DFT results

Task: estimate the r2SCAN meta-GGA result for Fe2VSi in Fm-3m.
Answer: occupation n_3d per Fe atom 7.0, normalized first moment of the occupied Fe 3d projected density of states about E_F -2.44 eV, occupation n_3d per V atom 3.9, normalized first moment of the occupied V 3d projected density of states about E_F -2.89 eV, occupation n_3p per Si atom 3.2 and normalized first moment of the occupied Si 3p projected density of states about E_F -4.92 eV

Task: estimate the r2SCAN+rVV10 result for C16H20CaO12P2 in P-1.
Answer: computed band gap E_g 3.47 eV

Q: What does r2SCAN meta-GGA give for MoNiAs2 in P63/mmc?
A: The bulk modulus K is 169 GPa.

Q: What does r2SCAN+U give for Fr2MnF5 in P4/mmm?
A: The hole eff. mass (c direction) is 1.0 m_0.